Computed values

We ran r2SCAN+rVV10 on the reaction SiH3(g) + Cl* → SiH3Cl(g) (abstraction by a radical) at a surface Si atom on Cl-covered Si(111) (1.15 nm² cell) (remark: not checked against measurements) and found that its adsorption energy E_ads of the reactant (negative = exothermic) is -0.15 eV, its E(separated products) − E(separated reactants) is -0.51 eV, its ΔE (separated reactants → adsorbed products, before desorption) is -0.80 eV and its energy of desorption of the volatile reaction product is 0.30 eV.
When the etch step (*O)3Si(NH2) + HF(g) → (*O)2SiF(NH2) + *OH (HF breaking the Si-O back bond) on α-cristobalite SiO2(101) at a single-silanol coverage of 4.9 groups/nm² (1.63 nm² supercell) is calculated with HSE06-D3(BJ)//r2SCAN+rVV10 (remark: not checked against measurements), the adsorption energy E_ads before reaction (negative = exothermic) is -0.81 eV, the product energy relative to the separated reactants is 0.30 eV and the E(product) − E(separated reactants) at the best site found is -0.32 eV.